crystal & symmetry & case & functional & remark & result & lab value \\
\hline
Ga1 In1 O3 & No. 167 & - & r2SCAN & - & computed band gap 1.82 eV & Ga1 In1 O3 (β-Ga2O3 type, C2/m): band gap 3.3 eV (approximate) \\
LiCrS2 & C2/m & -1.6% biaxial strain in the (001) plane & r2SCAN & - & net magnetic moment 0.00 μB per atom & - \\
Ba1 Hf2 O6 Sr1 & No. 123 & ε_[110] = +2%, uniaxial & r2SCAN & - & computed band gap 4.11 eV & - \\
Hf1 I2 P2 Sn1 & No. 6 & - & PBE+D3(BJ) & - & lattice constant a 6.090 Å; lattice constant b 3.874 Å; lattice constant c 7.025 Å; density 6.143 g/cm³; mean distance to the nearest neighbour 2.682 Å; β of the conventional cell 91.35 ° & - \\
Al4 As1 P2 Sb1 & No. 6 & - & PBE & without LO-TO splitting & highest zone-center phonon frequency 407 cm⁻¹ & - \\
N2 V1 Zr1 & No. 123 & with the lattice vectors of ZrNbN₂ & PBEsol & - & mean distance to the nearest neighbour 2.231 Å; mean distance from the V site to its 6 nearest neighbours 2.232 Å & - \\
Al4 N1 P1 Sb2 & No. 160 & - & PET-OMat-S (machine-learned potential) & - & lowest optical phonon at the zone centre (negative if imaginary) 41.38 cm⁻¹ & - \\
Mo1 S4 W1 & - & 2D sheet & LDA & - & formation energy -1.08 eV per atom & - \\